Calculated properties

Q: What does r2SCAN+rVV10 give for tetragonal NaCd2InTe4 (I-4, #82)?
A: The formation energy per atom is -0.59 eV per atom.

Q: What does r2SCAN meta-GGA give for monoclinic YHf2O5F (Pc, #7)?
A: The formation energy per atom is -3.89 eV per atom.

Task: estimate the r2SCAN meta-GGA result for KAlP2S6 (P312).
Answer: formation energy per atom -0.80 eV per atom

Task: estimate the r2SCAN+rVV10 result for tetragonal Cu2BeI4 (I-4, #82).
Answer: formation energy per atom -0.37 eV per atom